Computed values

## K₅Mo₄O₁₆Sb (space group P1̄), nonmagnetic calculation
r2SCAN results
density: 3.68 g cm⁻³
cohesive energy: 5.05 eV per atom

## Ba₄Na₂O₁₀ (space group C2/m)
r2SCAN results
EST(h⁺): 1.08 eV
self-trapped hole level depth: 2.54 eV

## MnAs2O6 (space group P-31m), (10-12) surface, slab: large
the study of adsorption in HSE06+D4 (starting from r2SCAN's structures) results
E_ads of CO (HSE06+D4): -0.59 eV

## ZrMo₂O₈ (zirconium(IV) molybdate) (space group C2)
G0W0 from r2SCAN (with r2SCAN's spin-orbit coupling added) results
calculated lowest direct energy gap at the G0W0 level including spin–orbit interaction: 4.19 eV
calculated difference between the direct and fundamental band gaps (G0W0+SOC): 0.94 eV

## AsCdSeY (space group C2/m), (102̄) slab
r2SCAN+rVV10 results
VBM depth below vacuum: 5.0 eV

## BaCdSe₄Si (space group Ama2)
G0W0 with the Bethe-Salpeter equation (from r2SCAN) results
calculated G0W0+BSE optical gap: 3.47 eV
lowest direct exciton energy (G0W0+BSE): 3.47 eV
calculated electron–hole binding energy counted in the optical gap E_opt: 0.19 eV

## Cs2Ta3IO12 (space group P4332)
r2SCAN results
total magnetic moment per atom: 0.0 Bohr magnetons per atom

## As₂SSeSi₄Zr₄ (space group Amm2)
r2SCAN results
modulus of rigidity (G): 71 GPa
elastic modulus: 178 GPa

## AlCaLiO₄Zn (space group I4̄)
r2SCAN results
heat of formation: -2.6 eV per atom

## Ca3Te2Se (space group P63/mmc)
r2SCAN+rVV10 results
bulk modulus B: 45 GPa

## InPdSn (space group P4₂/mmc), (100) slab
r2SCAN results
surface energy per unit area: 0.8 J/m²

## AsGaTi₄ (space group P6̄m2)
r2SCAN results
total magnetic moment per atom: 0.0 Bohr magnetons per atom

## TaTe₄Ti (space group P2/m)
r2SCAN+rVV10 results
bulk modulus B: 33 GPa

## Ni3GaGe4Si (space group Imm2), (010) surface, no spin
r2SCAN results
surface energy per unit area: 0.9 J/m²

## N₄Sc₅Zr (space group P2/m), (112̄) slab
r2SCAN+rVV10 results
surface energy per unit area: 1.6 J/m²

## Cl₂HfSe₂ (space group C2/m), (101) slab
r2SCAN+rVV10 results
surface energy per unit area: 0.3 J/m²

## MnFe5Al2 (space group P-4m2), (210) surface
r2SCAN results
electron work function: 4.2 eV

## Be₂MgTe₃ (space group Cmc2₁), point defect Li_Be
r2SCAN, against HSE06's band edges results
dopant acceptor ionization energy EA − EV: 0.18 eV
deepest defect energy level (above the VBM or below the CBM, whichever is closer): 0.18 eV

## AlIrOsZr (space group F4̄3m)
r2SCAN results
heat of formation: -0.8 eV per atom

## Ga₂Ir₁₅Ni₆Pt₄ (space group C2/m), (001) slab, slab: large
r2SCAN results
hydrogen adsorption energy calculated with the r²SCAN functional: -0.24 eV
oxygen adsorption energy calculated with the r²SCAN functional: 1.27 eV
hydrogen adsorption energy minus oxygen adsorption energy with the r2SCAN meta-GGA functional: -1.52 eV

## Y₂Te₃ (yttrium sesquitelluride) (space group R3̄m)
r2SCAN+rVV10 results
heat of formation: -1.6 eV per atom

## RhSb₃Y₃ (space group P3m1)
r2SCAN results
total magnetic moment per atom: 0.0 Bohr magnetons per atom

## CuBe4AlO6 (space group P63/mmc), (11-20) surface
r2SCAN+U results
surface energy per unit area: 1.6 J/m²

## VMoO₅ (vanadyl molybdate) (space group Pnma)
r2SCAN results
heat of formation: -2.3 eV per atom